First-principles data

Hf_Al at the 180° (10-10) domain wall in wurtzite AlN, IDB* boundary (zigzag), defect carrying charge +1, sheet density of one defect per 185 Å², wall translated with a flat profile | HSE06 on r2SCAN+rVV10 geometries (remark: not checked against measurements; uncorrected for its images' field, which can attract the wall) | migration barrier for the domain-wall step through the defect, easier direction 5.452 eV | activation energy for the domain wall to step through the defect (harder direction) 5.454 eV | overall energy barrier for the domain wall to pass the defect, easier direction 5.973 eV | maximum cumulative energy rise as the domain wall passes the defect, harder direction 5.973 eV
Sc in place of Hf at the 180° domain wall on (010) in polar orthorhombic (Pca21) Hf0.5Zr0.5O2, with the tetragonal pattern reversed and the polar layers in register, which is locally Pbca, cations ordered in planes that alternate along c, charge -1, defect at (0, 0, 0) of the non-polar parent's cell, one defect per 53 Å² of wall, wall moving with oxygen crossing the cation plane | r2SCAN+rVV10 (remark: not checked against measurements; uncorrected for its images' field, which can attract the wall) | migration barrier for the domain-wall step through the defect, easier direction 0.802 eV | activation energy for the domain wall to step through the defect (harder direction) 0.811 eV | overall energy barrier for the domain wall to pass the defect, easier direction 0.802 eV | maximum cumulative energy rise as the domain wall passes the defect, harder direction 0.811 eV
Al_Hf + V_O complex at the (110)-plane 180° domain wall in Pca2₁ orthorhombic Hf0.5Zr0.5O2, with the tetragonal pattern reversed and the polar layers in register, cations ordered in planes that alternate along c, charge +1, defect at (0, 0, 0) and (0.25, -0.25, 0.25) of the non-polar parent's cell, 3-fold O site, one defect per 74 Å² of wall, wall moving with oxygen crossing the cation plane | PBEsol on r2SCAN+rVV10 geometries (remark: not checked against measurements; depends on the cell's width; an upper bound; uncorrected for its images' field, which can attract the wall) | migration barrier for the domain-wall step through the defect, easier direction 0.257 eV | activation energy for the domain wall to step through the defect (harder direction) 0.770 eV | overall energy barrier for the domain wall to pass the defect, easier direction 0.863 eV | maximum cumulative energy rise as the domain wall passes the defect, harder direction 0.863 eV
substitutional Ti_Hf defect at the (010) 180° domain wall of Pca2_1 HfO2, Pbca-type wall (tetragonal X_2⁻ mode changes sign, polar layers in register), net charge 0, defect at fractional position (0, 0, 0) of the nonpolar parent, wall area 53 Å² per defect, wall migration by the shift-across path (O crosses the cation plane) | PBEsol on r2SCAN+rVV10 geometries (remark: not checked against measurements) | migration barrier for the domain-wall step through the defect, easier direction 0.694 eV | activation energy for the domain wall to step through the defect (harder direction) 0.713 eV | overall energy barrier for the domain wall to pass the defect, easier direction 0.850 eV | maximum cumulative energy rise as the domain wall passes the defect, harder direction 0.850 eV | barrier to domain-wall motion in the defect-free reference, same wall area 0.806 eV
O vacancy at the 180° domain wall on (010) in polar orthorhombic (Pca2₁) Hf0.5Zr0.5O2, wall: locally Pbca with tetragonal pattern reversed and polar layers in register, cation order: alternating planes along c, charge: +1, defect position: (0.25, 0.75, 0.25) in nonpolar parent cell, site: O (CN 3), wall area per defect: 53 Å², wall motion: O crosses cation plane | PBEsol on r2SCAN+rVV10 geometries (remark: not checked against measurements; uncorrected for its images' field, which can attract the wall) | migration barrier for the domain-wall step through the defect, easier direction 0.726 eV | activation energy for the domain wall to step through the defect (harder direction) 0.826 eV | overall energy barrier for the domain wall to pass the defect, easier direction 0.858 eV | maximum cumulative energy rise as the domain wall passes the defect, harder direction 0.861 eV
a vacancy of O at the 180° domain wall on (010) in polar orthorhombic (Pca21) HfO2, with the tetragonal pattern reversed and the polar layers in register, which is locally Pbca, at +1% biaxial strain across the polar axis, charge 0, defect at (0.25, 0.25, 0.25) of the non-polar parent's cell, 4-fold O site, one defect per 53 Å² of wall, wall moving with oxygen crossing the cation plane | r2SCAN+rVV10 (remark: not checked against measurements) | migration barrier for the domain-wall step through the defect, easier direction 0.898 eV | activation energy for the domain wall to step through the defect (harder direction) 0.898 eV | overall energy barrier for the domain wall to pass the defect, easier direction 0.898 eV | maximum cumulative energy rise as the domain wall passes the defect, harder direction 0.902 eV | barrier to domain-wall motion in the defect-free reference, same wall area 0.860 eV
substitutional N_O defect at the (110) 180° domain wall of Pca2_1 HfO2, with the tetragonal pattern reversed and the polar layers in register, charge -1, defect at (0.25, 0.75, 0.25) of the non-polar parent's cell, 3-fold O site, one defect per 73 Å² of wall, wall moving with oxygen crossing the cation plane | HSE06 on r2SCAN+rVV10 geometries (remark: not checked against measurements; depends on the cell's width; uncorrected for its images' field, which can attract the wall) | migration barrier for the domain-wall step through the defect, easier direction 0.259 eV | activation energy for the domain wall to step through the defect (harder direction) 0.377 eV | overall energy barrier for the domain wall to pass the defect, easier direction 0.388 eV | maximum cumulative energy rise as the domain wall passes the defect, harder direction 0.391 eV
substitutional La_Zr defect at the (010) 180° domain wall of Pca2_1 ZrO2, same tetragonal distortion in both domains, no polar-layer offset, q = -1, defect at nonpolar parent coordinates (0, 0, 0), 54 Å² of DW per defect, DW motion without O leaving its cation tetrahedron | LDA on r2SCAN+rVV10 geometries (remark: not checked against measurements; the wall slides freely from some places; uncorrected for its images' field, which can attract the wall) | migration barrier for the domain-wall step through the defect, easier direction 0.230 eV | activation energy for the domain wall to step through the defect (harder direction) 0.283 eV | overall energy barrier for the domain wall to pass the defect, easier direction 0.453 eV | maximum cumulative energy rise as the domain wall passes the defect, harder direction 0.454 eV
wurtzite ZnO with a proton bonded to O at its 180° (10-10) domain wall, IDB* boundary (zigzag), defect carrying charge +1, sheet density of one defect per 101 Å², wall translated with a flat profile | PBEsol on r2SCAN+rVV10 geometries (remark: not checked against measurements; the defect partly reverses its neighbours; uncorrected for its images' field, which can attract the wall) | migration barrier for the domain-wall step through the defect, easier direction 0.879 eV | activation energy for the domain wall to step through the defect (harder direction) 1.295 eV | overall energy barrier for the domain wall to pass the defect, easier direction 1.825 eV | maximum cumulative energy rise as the domain wall passes the defect, harder direction 1.832 eV
Si_Al at the 180° (10-10) domain wall in wurtzite AlN, zigzag IDB*, +4% biaxial strain perpendicular to c, q = +1, 94 Å² of wall per defect, moving wall constrained to stay flat | r2SCAN+rVV10 (remark: not checked against measurements; uncorrected for its images' field, which can attract the wall) | migration barrier for the domain-wall step through the defect, easier direction 2.501 eV | activation energy for the domain wall to step through the defect (harder direction) 2.652 eV | overall energy barrier for the domain wall to pass the defect, easier direction 2.587 eV | maximum cumulative energy rise as the domain wall passes the defect, harder direction 2.652 eV
H⁺ bound to O at the 180° (100) domain wall in orthorhombic Pca2_1 ZrO2, tetragonal mode preserved across the wall, polar layers in registry, charge state +1, defect at (0.25, 0.75, 0.25) in the nonpolar parent cell, 3-fold coordinated O site, one defect per 51 Å² of wall, wall motion with O remaining inside its cation tetrahedron | HSE06 on r2SCAN+rVV10 geometries (remark: not checked against measurements; the fixed cell favours places midway through a step; depends on the cell's width; a lower path may be missing; uncorrected for its images' field, which can attract the wall) | migration barrier for the domain-wall step through the defect, easier direction 0.543 eV | activation energy for the domain wall to step through the defect (harder direction) 0.675 eV | overall energy barrier for the domain wall to pass the defect, easier direction 0.707 eV | maximum cumulative energy rise as the domain wall passes the defect, harder direction 0.715 eV
C_N at the 180° (21-30) domain wall in wurtzite AlN, kinked IDB*, kink spacing 2½ cells, migrating by kink motion, charge state -1, one defect per 123 Å² of wall | r2SCAN+rVV10 (remark: not checked against measurements; uncorrected for its images' field, which can attract the wall) | migration barrier for the domain-wall step through the defect, easier direction 1.088 eV | activation energy for the domain wall to step through the defect (harder direction) 1.089 eV | overall energy barrier for the domain wall to pass the defect, easier direction 1.534 eV | maximum cumulative energy rise as the domain wall passes the defect, harder direction 1.549 eV
Sc_Al at the 180° (21-30) domain wall in wurtzite AlN, kinked IDB*, kink spacing 2½ cells, migrating by kink motion, charge state 0, one defect per 123 Å² of wall | HSE06 on r2SCAN+rVV10 geometries (remark: not checked against measurements) | migration barrier for the domain-wall step through the defect, easier direction 1.271 eV | activation energy for the domain wall to step through the defect (harder direction) 1.280 eV | overall energy barrier for the domain wall to pass the defect, easier direction 1.587 eV | maximum cumulative energy rise as the domain wall passes the defect, harder direction 1.658 eV | barrier to domain-wall motion in the defect-free reference, same wall area 1.497 eV
Sc in place of Ga at the 180° domain wall on (10-10) in wurtzite GaN, the zigzag inversion boundary IDB*, charge 0, one defect per 99 Å² of wall, wall moving held flat | LDA on r2SCAN+rVV10 geometries (remark: not checked against measurements) | migration barrier for the domain-wall step through the defect, easier direction 3.233 eV | activation energy for the domain wall to step through the defect (harder direction) 3.380 eV | overall energy barrier for the domain wall to pass the defect, easier direction 3.597 eV | maximum cumulative energy rise as the domain wall passes the defect, harder direction 3.609 eV | barrier to domain-wall motion in the defect-free reference, same wall area 3.459 eV
a vacancy of N at the 180° domain wall on (10-10) in wurtzite AlN, the zigzag inversion boundary IDB*, at +2% biaxial strain across the polar axis, charge +1, one defect per 93 Å² of wall, wall moving held flat | HSE06 on r2SCAN+rVV10 geometries (remark: not checked against measurements; uncorrected for its images' field, which can attract the wall) | migration barrier for the domain-wall step through the defect, easier direction 2.172 eV | activation energy for the domain wall to step through the defect (harder direction) 2.381 eV | overall energy barrier for the domain wall to pass the defect, easier direction 2.677 eV | maximum cumulative energy rise as the domain wall passes the defect, harder direction 2.688 eV
substitutional Al_Hf defect at the (010) 180° domain wall of Pca2_1 HfO2, with the tetragonal pattern reversed and the polar layers in register, which is locally Pbca, at +1% biaxial strain across the polar axis, charge -1, defect at (0, 0, 0) of the non-polar parent's cell, one defect per 53 Å² of wall, wall moving with oxygen crossing the cation plane | r2SCAN+rVV10 (remark: not checked against measurements; uncorrected for its images' field, which can attract the wall) | migration barrier for the domain-wall step through the defect, easier direction 0.671 eV | activation energy for the domain wall to step through the defect (harder direction) 0.928 eV | overall energy barrier for the domain wall to pass the defect, easier direction 1.154 eV | maximum cumulative energy rise as the domain wall passes the defect, harder direction 1.155 eV
substitutional La_Hf defect at the (010) 180° domain wall of Pca2_1 Hf0.5Zr0.5O2, with the tetragonal pattern reversed and the polar layers in register, which is locally Pbca, cations ordered in planes that alternate along c, at +1% biaxial strain across the polar axis, charge -1, defect at (0, 0, 0) of the non-polar parent's cell, one defect per 53 Å² of wall, wall moving with oxygen crossing the cation plane | r2SCAN+rVV10 (remark: not checked against measurements; uncorrected for its images' field, which can attract the wall) | migration barrier for the domain-wall step through the defect, easier direction 0.774 eV | activation energy for the domain wall to step through the defect (harder direction) 0.854 eV | overall energy barrier for the domain wall to pass the defect, easier direction 0.869 eV | maximum cumulative energy rise as the domain wall passes the defect, harder direction 0.957 eV
Fe_Ti–V_O at the 180° (100) DW in t-BaTiO3, biaxially clamped to SrTiO3 along a and b, one defect of charge +1 per 65 Å² of wall, on sites (0.5, 0.5, 0.5) and (0.5, 0.5, 0) of the nonpolar prototype cell, wall translated as a flat plane | r2SCAN+rVV10 (remark: not checked against measurements; the defect partly reverses its neighbours; uncorrected for its images' field, which can attract the wall) | migration barrier for the domain-wall step through the defect, easier direction 0.139 eV | activation energy for the domain wall to step through the defect (harder direction) 0.140 eV | overall energy barrier for the domain wall to pass the defect, easier direction 0.319 eV | maximum cumulative energy rise as the domain wall passes the defect, harder direction 0.346 eV
P_N at the 180° (10-10) domain wall in wurtzite GaN, IDB* boundary (zigzag), defect carrying charge 0, sheet density of one defect per 99 Å², wall translated with a flat profile | r2SCAN on r2SCAN+rVV10 geometries (remark: not checked against measurements) | migration barrier for the domain-wall step through the defect, easier direction 3.516 eV | activation energy for the domain wall to step through the defect (harder direction) 3.601 eV | overall energy barrier for the domain wall to pass the defect, easier direction 3.706 eV | maximum cumulative energy rise as the domain wall passes the defect, harder direction 3.723 eV | barrier to domain-wall motion in the defect-free reference, same wall area 3.418 eV
substitutional Ba_Hf defect at the (010) 180° domain wall of Pca2_1 Hf0.5Zr0.5O2, wall propagation by O passage through the cation plane, tetragonal mode flipped with zero polar-layer shift (local Pbca stacking), (001)-layered cations, defect charge -2, located at (0, 0, 0) of the nonpolar prototype cell, areal defect density 1/(53 Å²) | LDA on r2SCAN+rVV10 geometries (remark: not checked against measurements; uncorrected for its images' field, which can attract the wall) | migration barrier for the domain-wall step through the defect, easier direction 0.577 eV | activation energy for the domain wall to step through the defect (harder direction) 0.716 eV | overall energy barrier for the domain wall to pass the defect, easier direction 0.919 eV | maximum cumulative energy rise as the domain wall passes the defect, harder direction 1.065 eV
Mg in place of Al at the 180° domain wall on (21-30) in wurtzite AlN, an IDB* with a kink every 2½ cells, whose step moves those kinks, at +4% biaxial strain across the polar axis, charge -1, one defect per 83 Å² of wall | r2SCAN on r2SCAN+rVV10 geometries (remark: not checked against measurements; uncorrected for its images' field, which can attract the wall) | migration barrier for the domain-wall step through the defect, easier direction 0.555 eV | activation energy for the domain wall to step through the defect (harder direction) 0.559 eV | overall energy barrier for the domain wall to pass the defect, easier direction 0.796 eV | maximum cumulative energy rise as the domain wall passes the defect, harder direction 0.852 eV
Yb in place of Al at the 180° domain wall on (11-20) in wurtzite AlN, the armchair inversion boundary, charge 0, one defect per 107 Å² of wall, wall moving held flat | LDA on r2SCAN+rVV10 geometries (remark: not checked against measurements) | migration barrier for the domain-wall step through the defect, easier direction 1.754 eV | activation energy for the domain wall to step through the defect (harder direction) 1.754 eV | overall energy barrier for the domain wall to pass the defect, easier direction 2.023 eV | maximum cumulative energy rise as the domain wall passes the defect, harder direction 2.023 eV | barrier to domain-wall motion in the defect-free reference, same wall area 1.946 eV
N-for-O substitution at a (11-20)-plane 180° domain wall in the R3c phase of LiNbO3, Y wall, defect charge -1, fractional position (0.25, 0.625, 0.875) in the non-polar parent's rhombohedral cell, areal density one defect per 82 Å² | r2SCAN on r2SCAN+rVV10 geometries (remark: not checked against measurements; uncorrected for its images' field, which can attract the wall) | migration barrier for the domain-wall step through the defect, easier direction 0.085 eV | activation energy for the domain wall to step through the defect (harder direction) 0.204 eV | overall energy barrier for the domain wall to pass the defect, easier direction 0.398 eV | maximum cumulative energy rise as the domain wall passes the defect, harder direction 0.434 eV
180° domain wall on (21-30) in wurtzite-type GaN containing a Ga vacancy, kinked IDB*, kink spacing 2½ cells, migrating by kink motion, charge state -3, one defect per 87 Å² of wall | LDA on r2SCAN+rVV10 geometries (remark: not checked against measurements; uncorrected for its images' field, which can attract the wall) | migration barrier for the domain-wall step through the defect, easier direction 0.354 eV | activation energy for the domain wall to step through the defect (harder direction) 0.356 eV | overall energy barrier for the domain wall to pass the defect, easier direction 1.754 eV | maximum cumulative energy rise as the domain wall passes the defect, harder direction 1.943 eV